compound; symmetry; theory; result
Br4CsIK2; #15; r2SCAN+rVV10; volume 41.2 Å³/atom
Pd5Te8Se2; Cm; r2SCAN+rVV10; "electrons per atom (filled shells, Se 4p) 4.4; band centre from the Fermi level (filled shells, Se 4p) -3.40 eV"
CoMoTaTi; #216; r2SCAN; volume 14.9 Å³/atom
AgGaInSn; #25; r2SCAN; "unscreened plasma energy of free electrons 8.02 eV; least unscreened plasma energy over polarisations 7.55 eV; lowest plasmon 11.93 eV; plasmonic quality −ε1/ε2 at 633 nm 1.5; sunlight absorbed by an opaque piece 17 %; daylight through a 10 nm film 14 %"